Calculated properties

Task: estimate the r2SCAN meta-GGA result for orthorhombic Ir3Fe3Cu2 (space group Cmmm) (under biaxial strain of -2.4% in the (001) plane).
Answer: density of states within about 0.2 eV of the Fermi energy 0.670 states/eV per atom, degree of spin polarisation around EF -13.30 % and highest spin magnetic moment among all atomic sites 2.995 μ_B

Q: What does EAM (force field) give for ZrTiCo2 (space group Fm-3m)?
A: The polycrystalline longitudinal sound velocity is 5.107 km/s, the transverse sound velocity vt of the polycrystalline aggregate is 2.263 km/s and the Debye temperature ΘD from the average sound velocity is 308.3 K.

Q: What does r2SCAN meta-GGA give for PtSn2 (space group I4/mcm)?
A: The density of states within about 0.2 eV of the Fermi energy is 0.458 states/eV per atom.

Task: estimate the PET-OMat-S (machine-learned potential) result for tetragonal CaCrMnP2 (space group I-4m2) (remark: without LO-TO splitting).
Answer: highest-frequency Γ mode without LO–TO splitting 393 cm-1